Computed values

Calculations on PdRuYLa in F-43m, #216 with r2SCAN yield a CIELAB lightness L* of 77, a colour parameter a* of 2, a yellowness (b*) of 4 and a chroma C* of 5.

With r2SCAN, we obtain for Ru6Nb5Ta in Immm, #71 a CIELAB lightness L* of 81, a colour parameter a* of -1, a yellowness (b*) of -1 and a chroma C* of 1.

With r2SCAN, we obtain for GaLa2Si2 in C2/m, #12 a CIELAB lightness L* of 75, a colour parameter a* of 2, a yellowness (b*) of 1 and a chroma C* of 2.

Calculations on La2HfRh3As4 in P-4m2 with r2SCAN yield a CIELAB lightness L* of 72, a colour parameter a* of 2, a yellowness (b*) of 0.00 and a chroma C* of 2.

With r2SCAN, we obtain for InAuMgSc in F-43m, #216 a CIELAB lightness L* of 72, a colour parameter a* of 2, a yellowness (b*) of -10 and a chroma C* of 10.

Calculations on Zn2PtSc in Fm-3m, #225 with r2SCAN yield a CIELAB lightness L* of 79, a colour parameter a* of -4, a yellowness (b*) of 14 and a chroma C* of 15.

With r2SCAN, we obtain for ErPtSi in Pnma a CIELAB lightness L* of 72, a colour parameter a* of -1, a yellowness (b*) of 5 and a chroma C* of 5.

With r2SCAN, we obtain for Ga2Hf4CN in P-3m1, #164 a CIELAB lightness L* of 77, a colour parameter a* of 0.00, a yellowness (b*) of 0.00 and a chroma C* of 0.00.